Calculated properties

β-Si3N4(0001) with 6.0 NH2 and 6.0 NH per nm², band of the N-H stretch of weakly hydrogen-bonded NH bonded to two Si (one mode per cell) at the reacting site after the step N-HfCl3* + N2H4 → N-HfCl2(NHNH2)* + HCl (earlier: HfCl4 binds at N-H and loses Cl as HCl), 1.5 nm² cell
functional: rev-vdW-DF2
remark: such values missed their lab check in r2SCAN+rVV10; the product may have lower forms
ω_harm: 3322 cm⁻¹

alpha-cristobalite SiO2 (101) surface carrying 4.9 × 10¹⁴ single silanols/cm², band of the O-H stretch of weakly hydrogen-bonded OH bonded to Al and Si (one mode per cell) at the reacting site before the step Al-O-H* + Hf(NMe2)4 → Al-O-Hf(NMe2)3* + HNMe2 (earlier: AlMe3 monomer binds at O-H and loses Me as CH4, then H2O replaces the grafted group's Me with OH, releasing CH4 (twice)), cell area 1.6 nm²
functional: rev-vdW-DF2
remark: such values missed their lab check in r2SCAN+rVV10
ω_harm: 3426 cm⁻¹

monoclinic HfO2 (P2_1/c, monoclinic), Sc_Hf–Si_Hf, charge -2, C1 symmetry, local vibrational mode: the 2nd highest of 2, mainly a stretch of O-Si
functional: HSE06 at r2SCAN's lattice
remark: its lab check passed, but had no case like this; may lie within the host's longitudinal optical band
harmonic vibrational wavenumber: 849 cm⁻¹

wurtzite ZnO (P63mc), N on O's site next to a vacancy of Zn, charge +1, C1 symmetry, local vibrational mode: the 2nd highest of 3, in a phonon gap
functional: PBEsol at r2SCAN's lattice
remark: its lab check passed, but had no case like this; the defect's name may not fit its relaxed structure
harmonic vibrational wavenumber: 356 cm⁻¹

otherwise H-saturated Si(111) surface, band of the bend of GeH bonded to three Si (2 modes per cell) at the reacting site before the step Cl* + H* → HCl(g) (at two neighbouring top atoms (Ge-Cl and Ge-H)), cell area 1.2 nm²
functional: r2SCAN+rVV10
intensity-weighted band centre (harmonic): 570 cm⁻¹
harmonic wavenumber after deuteration (H → D): 407 cm⁻¹

clean (0001) surface of ruthenium, band of the C-H stretch of CH3 bonded to N (the 3rd highest in wavenumber of 4 such; 3 modes per cell) at the reacting site after the step Ti(NMe2)4 → Ti(NMe2)3* + NMe2*, cell area 1.0 nm²
functional: rev-vdW-DF2
remark: such values missed their lab check in r2SCAN+rVV10; the product may have lower forms
intensity-weighted band centre (harmonic): 2770 cm⁻¹